Task: estimate the HSE result for tetragonal (P42/nmc) Hf0.25Zr0.75O2 with Ba on 6.25% of the cation sites and compensating vacancies on 3.12% of the O sites (stress-free, one quasi-random Zr23Hf7Ba2O62 cell) (remark: the same calculation in r2SCAN+rVV10 missed its lab check; the tetragonal cell is distorted, and is tetragonal only on average; linear only in small fields).
Answer: one third of the trace of the static dielectric tensor at fixed strain 37.9, minimum principal value of the static relative permittivity tensor at fixed strain 29.8, middle eigenvalue of the static dielectric tensor at fixed strain 36.5 and maximum principal value of the clamped static dielectric tensor (constant strain) 47.4

Q: What does DFT-LDA give for the P21/c monoclinic phase of ZrO2 with La dopants at 6.25% of cation sites and charge-neutralizing O vacancies at 1.56% of sites (clamped to the polar phase's (001) plane at +1% biaxial strain, in its own lowest orientation, one quasi-random Zr30La2O63 cell) (remark: not checked against measurements)?
A: The one third of the trace of the static dielectric tensor at fixed strain is 20.7, the clamped static out-of-plane κ for the long axis along the film normal and the 2-fold axis in the film plane is 17.2, the ε∞ (mean) is 5.29, the minimum principal value of the static relative permittivity tensor at fixed strain is 17.0, the middle eigenvalue of the static dielectric tensor at fixed strain is 22.1 and the maximum principal value of the clamped static dielectric tensor (constant strain) is 23.1.

Task: estimate the DFT-LDA result for monoclinic (P21/c) HfO2 with Sc on 6.25% of the cation sites and compensating vacancies on 1.56% of the O sites (clamped to the polar phase's (001) plane at +3% biaxial strain, in its own lowest orientation, one quasi-random Hf30Sc2O63 cell) (remark: not checked against measurements).
Answer: one third of the trace of the static dielectric tensor at fixed strain 17.6, out-of-plane static dielectric constant at constant strain, long and twofold axes lying in the film plane 19.4, ε∞ (mean) 4.92, minimum principal value of the static relative permittivity tensor at fixed strain 15.1, middle eigenvalue of the static dielectric tensor at fixed strain 18.2 and maximum principal value of the clamped static dielectric tensor (constant strain) 19.4

Task: estimate the GGA-PBEsol result for scandium and tantalum co-doped HfO2, monoclinic P21/c polymorph, 6.25% and 6.25% of cation sites respectively (stress-free, one quasi-random Hf28Sc2Ta2O64 cell).
Answer: one third of the trace of the static dielectric tensor at fixed strain 18.8, minimum principal value of the static relative permittivity tensor at fixed strain 15.3, middle eigenvalue of the static dielectric tensor at fixed strain 19.5 and maximum principal value of the clamped static dielectric tensor (constant strain) 21.6

Task: estimate the r2SCAN+rVV10 result for Te-doped polar orthorhombic Hf0.5Zr0.5O2 (Pca2₁) with Te on 12.5% of cation sites (stress-free, one quasi-random Hf14Zr14Te4O64 cell).
Answer: one third of the trace of the static dielectric tensor at fixed strain 27.6, static relative permittivity εr along the long axis a at constant strain 29.5, ε22^S (static) 28.0 and εcc(0) at fixed strain, c being the polar axis 25.2

Task: estimate the r²SCAN result for monoclinic (P21/c) HfO2 with Ba on 3.12% of the cation sites and compensating vacancies on 1.56% of the O sites (stress-free, one quasi-random Hf31BaO63 cell).
Answer: one third of the trace of the static dielectric tensor at fixed strain 18.0, minimum principal value of the static relative permittivity tensor at fixed strain 15.0, middle eigenvalue of the static dielectric tensor at fixed strain 19.1 and maximum principal value of the clamped static dielectric tensor (constant strain) 19.9

Task: estimate the r2SCAN+rVV10 with PBEsol's Born charges and ε∞ result for Zr-doped rutile TiO2 (1 Zr replacing Ti in 8 formula units) ((110) film at 0% biaxial strain, space group C2/m, the ideal rutile cell's axes a ≤ b, single domain at 0 K and fixed strain) (remark: this method missed its lab check; for one orientation of the dopants; undoped rutile TiO2 comes out much too soft).
Answer: mean static dielectric constant ε0 190, total (electronic + ionic) out-of-plane dielectric constant 169, εs along a 162, static dielectric constant along b 162 and static dielectric constant along c 245

Q: What does GGA-PBEsol give for tetragonal-phase HfO2 with space group P42/nmc (clamped to the polar phase's (011) plane at +3% biaxial strain, in its own lowest orientation) (remark: the same calculation in r2SCAN+rVV10 missed its lab check; the tetragonal cell is distorted, and is tetragonal only on average)?
A: The one third of the trace of the static dielectric tensor at fixed strain is 26.3, the zero-frequency out-of-plane permittivity, strain-clamped, with in-plane fourfold axis is 33.1, the minimum principal value of the static relative permittivity tensor at fixed strain is 19.6, the middle eigenvalue of the static dielectric tensor at fixed strain is 26.1 and the maximum principal value of the clamped static dielectric tensor (constant strain) is 33.1.

Q: What does DFT-LDA give for polar orthorhombic (Pca21) Hf0.5Zr0.5O2 ((011) film at +1% biaxial strain, one quasi-random Hf16Zr16O64 cell) (remark: not checked against measurements)?
A: The one third of the trace of the static dielectric tensor at fixed strain is 23.6, the out-of-plane static dielectric constant at fixed strain is 24.6, the ε∞ (mean) is 5.33, the static relative permittivity εr along the long axis a at constant strain is 20.9, the ε22^S (static) is 25.8 and the εcc(0) at fixed strain, c being the polar axis is 24.1.

Q: What does DFT-LDA give for m-Hf0.5Zr0.5O2 (space group P21/c) with uncompensated oxygen vacancies at 3.12% of oxygen sites (clamped to the polar phase's (111) plane at +2% biaxial strain, in its own lowest orientation, one quasi-random Hf16Zr16O62 cell) (remark: not checked against measurements)?
A: The one third of the trace of the static dielectric tensor at fixed strain is 20.0, the strain-clamped static relative permittivity normal to the film, long axis at about 55° and twofold axis at about 55° to the normal, which lies in the obtuse angle is 20.6, the ε∞ (mean) is 5.85, the minimum principal value of the static relative permittivity tensor at fixed strain is 17.4, the middle eigenvalue of the static dielectric tensor at fixed strain is 20.8 and the maximum principal value of the clamped static dielectric tensor (constant strain) is 21.9.